Simulation summary

We ran DFT (r2SCAN) on NdPtSi (I41md) and found that its volume is 21.3 Å³ per atom.

When Im-3m Li(110) on I4/mcm Hf2Si(211) is calculated with r2SCAN+rVV10, the work of separation is 1.88 J/m², the shortest distance across is 2.54 Å and the contact potential is -1.00 eV.

We ran DFT (r2SCAN) on B2OSc2 (P63/mmc) and found that its shear modulus is 165 GPa and its Young's modulus is 384 GPa.

When HfSiS(001) (P4/nmm) grown on BeS(100) (F-43m) is calculated with r2SCAN+rVV10 (remark: this method failed a lab check: work of separation), the work of separation is 0.778 J/m².

When 1L-GeI2/1L-PtSe2 is calculated with r2SCAN+rVV10 with HSE06 band edges, the electron barrier from the lower sheet into the upper is 0.484 eV.

When TaN(10-11) (P-62m) grown on BN(110) (F-43m) is calculated with r2SCAN+rVV10, the shortest distance across is 1.54 Å and the interface dipole is -1.31 eV.

When Fm-3m Li2Te(110) on I-42d AgGaSe2(101) is calculated with r2SCAN+rVV10, the work of separation is 0.619 J/m², the shortest distance across is 2.53 Å and the interface dipole is -0.488 eV.

We ran r2SCAN+rVV10 on P42/mnm IrO2(110) on I4/mmm CaO2(001) and found that its shortest distance across is 2.35 Å and its interface dipole is 0.670 eV.